Computed values

At the PET-OMat-S (machine-learned potential) level, BaAg2Pb (R-3m) (-2% uniaxial strain along [0001]) shows a strain energy per atom of 0.758 meV/atom and a uniaxial stress (tension positive) of -0.331 GPa. At the rev-vdW-DF2 level, AsSI (Pnma) (+2% (001) biaxial strain, out-of-plane dimension fixed) shows a strain energy per atom of 3.509 meV/atom and a ⟨σ∥⟩ (tension positive) of 1.043 GPa. At the DFT-PBE level, HfZrNi2Sn2 (R3m) (+1.5% biaxial strain in the (11-20) plane) shows a strain energy per atom of 6.189 meV/atom and a ⟨σ∥⟩ (tension positive) of 3.429 GPa. According to MACE-MPA-0 (machine-learned potential), TaNbO4 (P-421m) ([001]–[100] shear strain: +1.5%) has a strain energy per atom of 0.592 meV/atom and a τ of 1.038 GPa. According to PET-MAD-S 1.6 (machine-learned potential), WO3 (P4/nmm) (uniaxially strained by +3% along [110]) has a strain energy per atom of 16.56 meV/atom and a uniaxial stress (tension positive) of 12.47 GPa. At the r2SCAN+rVV10 level, a sheet of W2Se3S (+2% biaxial strain in its plane) shows a strain energy per atom of 12.19 meV/atom and an avg. in-plane σ2D (tension > 0) of 3.098 N/m. According to MACE-MPA-0 (machine-learned potential), a sheet of In2SeS (uniaxial ΔL/L0 = +1% along the in-plane direction orthogonal to a shortest lattice vector) has a strain energy per atom of 0.568 meV/atom and a 2D uniaxial stress σ (positive in tension) of 0.517 N/m. At the MACE-MPA-0 (machine-learned potential) level, Ba2YCu5S6 (C2/m) (+0.75% biaxial strain parallel to (100)) shows a strain energy per atom of 0.782 meV/atom and a ⟨σ∥⟩ (tension positive) of 0.797 GPa.